DFT results

DFT-PBE gives orthorhombic Na$_{4}$RbCsB$_{2}$O$_{6}$ (space group Pmm2, no. 25) a volume of 14.7 Å³/atom.
DFT-PBE gives N substituting for O (2-fold site) in orthorhombic SnAlCuO$_{4}$ (space group Imma, no. 74) (x_N = 4.17%) (remark: doubtful) a density of states within about 0.4 eV of the Fermi level of 0.243 states/eV per atom and a spin polarisation near the Fermi level of -51.95 %.